DFT results

Calculations on an isolated system of one neutral neon atom and one neutral lutetium atom (energies in the center-of-mass system, collision at zero impact parameter, lowest state found) with scalar-relativistic CCSD(T) (remark: not checked against measurements) yield a distance of closest approach at 3000 eV of 0.3462 Å. Calculations on an isolated system of one neutral helium atom and one neutral fluorine atom (energies in the center-of-mass system, collision at zero impact parameter, lowest state found) with scalar-relativistic LDA (remark: not checked against measurements) yield a distance of closest approach at 1 eV of 1.244 Å, a distance of closest approach at 3 eV of 1.053 Å, a distance of closest approach at 10 eV of 0.795 Å, a distance of closest approach at 30 eV of 0.556 Å, a distance of closest approach at 100 eV of 0.3801 Å and a distance of closest approach at 300 eV of 0.2481 Å. With scalar-relativistic LDA, we obtain for an isolated system of one neutral vanadium atom and one neutral lead atom (energies in the center-of-mass system, collision at zero impact parameter, lowest state found) (remark: not checked against measurements) a distance of closest approach at 300 eV of 0.890 Å, a distance of closest approach at 1000 eV of 0.653 Å and a distance of closest approach at 3000 eV of 0.4677 Å. With scalar-relativistic ωB97M-V, we obtain for an isolated system of one neutral boron atom and one neutral niobium atom (energies in the center-of-mass system, collision at zero impact parameter, lowest state found) (remark: not checked against measurements) a distance of closest approach at 1000 eV of 0.3775 Å and a distance of closest approach at 3000 eV of 0.2332 Å. Calculations on an isolated system of one neutral vanadium atom and one neutral tungsten atom (energies in the center-of-mass system, collision at zero impact parameter, lowest state found) with scalar-relativistic ωB97M-V (remark: not checked against measurements; lacks spin-orbit coupling, which matters here) yield a distance of closest approach at 1 eV of 1.620 Å, a distance of closest approach at 3 eV of 1.538 Å, a distance of closest approach at 10 eV of 1.404 Å, a distance of closest approach at 30 eV of 1.246 Å and a distance of closest approach at 100 eV of 1.036 Å. With scalar-relativistic LDA, we obtain for an isolated system of one neutral neon atom and one neutral calcium atom (energies in the center-of-mass system, collision at zero impact parameter, lowest state found) (remark: not checked against measurements) a distance of closest approach at 1000 eV of 0.389 Å and a distance of closest approach at 3000 eV of 0.2372 Å. Calculations on an isolated pair of neutral Ni and Mo atoms (lowest electronic state found, head-on collision, by centre-of-mass energy) with scalar-relativistic ωB97M-V (remark: not checked against measurements) yield a distance of closest approach at 1 eV of 1.807 Å, a distance of closest approach at 3 eV of 1.664 Å, a distance of closest approach at 10 eV of 1.460 Å, a distance of closest approach at 30 eV of 1.253 Å, a distance of closest approach at 100 eV of 1.015 Å and a distance of closest approach at 300 eV of 0.803 Å. With scalar-relativistic MP2, we obtain for an isolated system of one neutral calcium atom and one neutral iridium atom (energies in the center-of-mass system, collision at zero impact parameter, lowest state found) (remark: not checked against measurements; lacks spin-orbit coupling, which matters here) a distance of closest approach at 30 eV of 1.303 Å and a distance of closest approach at 100 eV of 1.067 Å. With scalar-relativistic LDA, we obtain for an isolated system of one neutral zirconium atom and one neutral osmium atom (energies in the center-of-mass system, collision at zero impact parameter, lowest state found) (remark: not checked against measurements) a distance of closest approach at 300 eV of 0.938 Å, a distance of closest approach at 1000 eV of 0.709 Å and a distance of closest approach at 3000 eV of 0.521 Å. Calculations on an isolated system of one neutral sodium atom and one neutral chromium atom (energies in the center-of-mass system, collision at zero impact parameter, lowest state found) with scalar-relativistic Hartree-Fock (remark: not checked against measurements) yield a distance of closest approach at 1 eV of 2.223 Å, a distance of closest approach at 3 eV of 1.835 Å, a distance of closest approach at 10 eV of 1.450 Å, a distance of closest approach at 30 eV of 1.166 Å, a distance of closest approach at 100 eV of 0.877 Å and a distance of closest approach at 300 eV of 0.610 Å. Calculations on an isolated system of one neutral oxygen atom and one neutral xenon atom (energies in the center-of-mass system, collision at zero impact parameter, lowest state found) with scalar-relativistic Hartree-Fock (remark: not checked against measurements) yield a distance of closest approach at 1 eV of 2.379 Å, a distance of closest approach at 3 eV of 1.937 Å, a distance of closest approach at 10 eV of 1.411 Å, a distance of closest approach at 30 eV of 1.186 Å, a distance of closest approach at 100 eV of 0.945 Å and a distance of closest approach at 300 eV of 0.705 Å. With scalar-relativistic CCSD(T), we obtain for an isolated system of one neutral beryllium atom and one neutral manganese atom (energies in the center-of-mass system, collision at zero impact parameter, lowest state found) (remark: not checked against measurements) a distance of closest approach at 3000 eV of 0.1709 Å. Calculations on an isolated system of one neutral platinum atom and one neutral gold atom (energies in the center-of-mass system, collision at zero impact parameter, lowest state found) with scalar-relativistic r2SCAN (remark: not checked against measurements; lacks spin-orbit coupling, which matters here) yield a distance of closest approach at 1 eV of 1.960 Å, a distance of closest approach at 3 eV of 1.885 Å, a distance of closest approach at 10 eV of 1.730 Å, a distance of closest approach at 30 eV of 1.530 Å and a distance of closest approach at 100 eV of 1.273 Å. Calculations on an isolated system of one neutral zinc atom and one neutral cadmium atom (energies in the center-of-mass system, collision at zero impact parameter, lowest state found) with scalar-relativistic Hartree-Fock (remark: not checked against measurements) yield a distance of closest approach at 1000 eV of 0.624 Å and a distance of closest approach at 3000 eV of 0.4516 Å. With scalar-relativistic CCSD(T), we obtain for an isolated pair of neutral Rb and Ag atoms (lowest electronic state found, head-on collision, by centre-of-mass energy) (remark: not checked against measurements) a distance of closest approach at 1000 eV of 0.672 Å and a distance of closest approach at 3000 eV of 0.4743 Å. Calculations on an isolated pair of neutral F and Te atoms (lowest electronic state found, head-on collision, by centre-of-mass energy) with scalar-relativistic ωB97M-V (remark: not checked against measurements) yield a distance of closest approach at 1000 eV of 0.4872 Å and a distance of closest approach at 3000 eV of 0.3194 Å. Calculations on an isolated system of one neutral boron atom and one neutral iodine atom (energies in the center-of-mass system, collision at zero impact parameter, lowest state found) with scalar-relativistic MP2 (remark: not checked against measurements) yield a distance of closest approach at 1000 eV of 0.4107 Å and a distance of closest approach at 3000 eV of 0.2577 Å. With scalar-relativistic LDA, we obtain for an isolated system of one neutral phosphorus atom and one neutral krypton atom (energies in the center-of-mass system, collision at zero impact parameter, lowest state found) (remark: not checked against measurements) a distance of closest approach at 1 eV of 2.418 Å, a distance of closest approach at 3 eV of 1.896 Å, a distance of closest approach at 10 eV of 1.588 Å, a distance of closest approach at 30 eV of 1.323 Å, a distance of closest approach at 100 eV of 1.026 Å and a distance of closest approach at 300 eV of 0.747 Å. With scalar-relativistic MP2, we obtain for an isolated system of one neutral niobium atom and one neutral antimony atom (energies in the center-of-mass system, collision at zero impact parameter, lowest state found) (remark: not checked against measurements) a distance of closest approach at 1000 eV of 0.703 Å and a distance of closest approach at 3000 eV of 0.501 Å. With scalar-relativistic MP2, we obtain for an isolated pair of neutral Cl and Ir atoms (lowest electronic state found, head-on collision, by centre-of-mass energy) (remark: not checked against measurements) a distance of closest approach at 300 eV of 0.833 Å, a distance of closest approach at 1000 eV of 0.599 Å and a distance of closest approach at 3000 eV of 0.423 Å. Calculations on an isolated system of one neutral zinc atom and one neutral niobium atom (energies in the center-of-mass system, collision at zero impact parameter, lowest state found) with scalar-relativistic CCSD(T) (remark: not checked against measurements; less sure, as one determinant describes the pair poorly) yield a distance of closest approach at 10 eV of 1.625 Å. Calculations on an isolated system of one neutral phosphorus atom and one neutral vanadium atom (energies in the center-of-mass system, collision at zero impact parameter, lowest state found) with scalar-relativistic LDA (remark: not checked against measurements) yield a distance of closest approach at 1000 eV of 0.449 Å and a distance of closest approach at 3000 eV of 0.2949 Å. With scalar-relativistic ωB97M-V, we obtain for an isolated pair of neutral Te and I atoms (lowest electronic state found, head-on collision, by centre-of-mass energy) (remark: not checked against measurements) a distance of closest approach at 1 eV of 2.146 Å, a distance of closest approach at 3 eV of 2.051 Å, a distance of closest approach at 10 eV of 1.861 Å, a distance of closest approach at 30 eV of 1.615 Å, a distance of closest approach at 100 eV of 1.297 Å and a distance of closest approach at 300 eV of 1.020 Å. With scalar-relativistic r2SCAN, we obtain for an isolated system of one neutral bromine atom and one neutral gold atom (energies in the center-of-mass system, collision at zero impact parameter, lowest state found) (remark: not checked against measurements) a distance of closest approach at 1 eV of 1.842 Å, a distance of closest approach at 3 eV of 1.769 Å, a distance of closest approach at 10 eV of 1.621 Å, a distance of closest approach at 30 eV of 1.424 Å, a distance of closest approach at 100 eV of 1.171 Å and a distance of closest approach at 300 eV of 0.941 Å.